DFT results

With EAM (force field), we obtain for CuNi₃Co₄ in Pmmm, no. 47 ([010] axis strained uniaxially by -3%) an elastic strain energy of 3.154 meV per atom and a tension-positive uniaxial stress of -2.842 GPa.
Calculations on ordered Sc₀.₇₅In₀.₂₅N in P4/mmm, no. 123 (under uniaxial strain of +2% in the [100] direction, other dimensions fixed) with PET-MAD-S 1.6 (machine-learned potential) yield an elastic strain energy of 5.492 meV per atom and a tension-positive uniaxial stress of 7.401 GPa.
Calculations on NiPd₂MoGe₂ in P4̄m2, no. 115 ((100) in-plane biaxial strain of -2.4%, no out-of-plane cell relaxation) with MACE-MPA-0 (machine-learned potential) yield an elastic strain energy of 18.53 meV per atom and a ⟨σ_∥⟩ (tension positive) of -8.780 GPa.
With PET-OMat-S (machine-learned potential), we obtain for ordered InAs₀.₅Sb₀.₅ in P3m1, no. 156 ([0001] axis strained uniaxially by -1.5%) an elastic strain energy of 1.812 meV per atom and a tension-positive uniaxial stress of -1.171 GPa.
With rev-vdW-DF2, we obtain for a two-dimensional crystal of GeSc₂Se₄ (in-plane strain: -0.75%, biaxial) an elastic strain energy of 1.023 meV per atom and an average in-plane stress (tensile positive) of -1.124 N/m.
Calculations on SnSi₂Ge₃ in I4̄m2, no. 119 (biaxially strained by +2% in the (001) plane) with GFN1-xTB (tight binding) yield an elastic strain energy of 5.739 meV per atom and a ⟨σ_∥⟩ (tension positive) of 1.835 GPa.
With DFT (r2SCAN), we obtain for a two-dimensional crystal of antimony oxysulfide (Sb₂OS₂) (uniaxial ΔL/L_0 = +1.2% along the in-plane direction orthogonal to a shortest lattice vector) an elastic strain energy of 0.360 meV per atom and a uniaxial membrane stress (negative in compression) of 0.283 N/m.
Calculations on TiW₂HfO₈ in Pm, no. 6 ([010] axis strained uniaxially by -3%) with PET-OMat-S (machine-learned potential) (remark: doubtful: it relaxed to a cell whose proportions differ from the given one's by over 8%) yield an elastic strain energy of 9.075 meV per atom and a tension-positive uniaxial stress of -7.768 GPa.
With revPBE, we obtain for tetragonal hafnium(IV) oxide ((110) in-plane biaxial strain of -3%, no out-of-plane cell relaxation) an elastic strain energy of 29.19 meV per atom and a ⟨σ_∥⟩ (tension positive) of -14.44 GPa.
With SevenNet-0 (machine-learned potential), we obtain for a two-dimensional crystal of PtZrS₄ (uniaxial ΔL/L_0 = -1% along the in-plane direction orthogonal to a shortest lattice vector) an elastic strain energy of 0.371 meV per atom and a uniaxial membrane stress (negative in compression) of -0.328 N/m.
Calculations on Au10InBi in C2 (-1.5% biaxial strain in the (100) plane, other dimensions held) with PET-OMat-S (machine-learned potential) yield an elastic strain energy of 6.395 meV per atom and a ⟨σ_∥⟩ (tension positive) of -3.737 GPa.
With DFT (PBEsol), we obtain for In₂Au₄Rb in I4/mcm, no. 140 (under uniaxial strain of +1.6% in the [001] direction, other dimensions fixed) (remark: doubtful) an elastic strain energy of 3.118 meV per atom.
With EAM (force field), we obtain for Ni₃PtCo₃Fe in P4mm, no. 99 (under uniaxial strain of +2% in the [001] direction, other dimensions fixed) an elastic strain energy of 2.756 meV per atom and a tension-positive uniaxial stress of 3.843 GPa.
Calculations on Sn₄Au₂NiCo in P2/m, no. 10 ((100) in-plane biaxial strain of +3%, no out-of-plane cell relaxation) with PET-OMat-S (machine-learned potential) yield an elastic strain energy of 20.53 meV per atom and a ⟨σ_∥⟩ (tension positive) of 5.062 GPa.
Calculations on GaIn₃TeSe₃ in P3m1, no. 156 ([112̄0] axis strained uniaxially by +1%) with PBE+D3(BJ) yield an elastic strain energy of 0.446 meV per atom and a tension-positive uniaxial stress of 0.554 GPa.
With PET-OMAD-S (machine-learned potential), we obtain for RhRu in C2, no. 5 (biaxially strained by -0.5% in the (010) plane) an elastic strain energy of 1.338 meV per atom and a ⟨σ_∥⟩ (tension positive) of -3.224 GPa.